Calculated properties

[r²SCAN+rVV10 with HSE06 band edges] SnS2 on WSe2 (remark: this method failed a lab check: barrier for holes): valence band offset (bottom layer relative to the top layer) = 2.09 eV
[r²SCAN+rVV10 with HSE06 band edges] 1L-ZrSeS/1L-Mo₀.₅W₀.₅Se₂ (remark: this method failed a lab check: barrier for holes): valence band offset (bottom layer relative to the top layer) = 0.754 eV
[r²SCAN+rVV10 with HSE06 band edges] ZrSSe on Mo0.25W0.75Se2 (remark: this method failed a lab check: barrier for holes): valence band offset (bottom layer relative to the top layer) = 0.927 eV
[r²SCAN+rVV10 with HSE06 band edges] ZrS2 on WSi2N4 (remark: unreliable, as it has next to no gap; this method failed a lab check: barrier for holes): valence band offset (bottom layer relative to the top layer) = 1.34 eV